Computed values

## V2MoO6 [P-31m]
HSE03 results
magnetic moment: 0.44 μB per atom

## K4NiPdTe4 [#12]
HSE06 results
enthalpy of formation: -0.91 eV/atom

## SrAg2GeS3Se [#4]
PBEsol results
volume: 22.5 Å³/atom

## Eu4Sb2O [I4/mmm]
PBEsol+SOC results
magnetic moment: 3.97 μB per atom